orthorhombic AlB6Sb7 in No. 42 was studied in PBE+D3(BJ), where its ΔHf equals 0.87 eV per atom. tetragonal W2MgCaO8 in No. 82 was studied in PBEsol, where its ΔHf equals -2.53 eV per atom. Within PET-OMat-S (machine-learned potential), ZrWTe8 in P422 is found to have a ΔHf of -0.28 eV per atom. A free-standing 2D crystal of GaFeO2Cl2 was studied in PBEsol, where its ΔHf equals -1.32 eV per atom.